Cu3Ge(221) surface (space group Pm-3m)
functional: r²SCAN
surface energy: 1.17 J/m2

NbRhSi(013) surface (space group Pnma)
functional: r²SCAN
surface energy: 2.64 J/m2

Cu2MgSiSe4 (space group I-42m), (001) surface
functional: r²SCAN
surface energy: 0.33 J/m2

LiMgAlMo3O12(11-26) surface (space group R-3)
functional: r²SCAN
remark: perhaps lowered by a distortion
surface energy: 0.54 J/m2

BaSrTa2O7(001) surface (space group Immm)
functional: r²SCAN
surface energy: 0.68 J/m2

Ba3Bi5(111) surface (space group Fdd2)
functional: r2SCAN+rVV10
surface energy: 0.55 J/m2

Ti2Si2O7(20-1) surface (space group C2/m)
functional: r2SCAN+rVV10
surface energy: 1.25 J/m2

Dy2GeO5(11-1) surface (space group C2/c)
functional: r2SCAN+rVV10
surface energy: 1.41 J/m2

Cr3BO6(211) surface (space group Pnma)
functional: r²SCAN
surface energy: 1.77 J/m2

CaEuTbNbO6(100) surface (space group P-1)
functional: r²SCAN
surface energy: 1.21 J/m2

ScGe (space group Cmcm), (010) surface
functional: r²SCAN
surface energy: 1.08 J/m2

SrLu2O4(101) surface (space group Pnma)
functional: r²SCAN
surface energy: 1.43 J/m2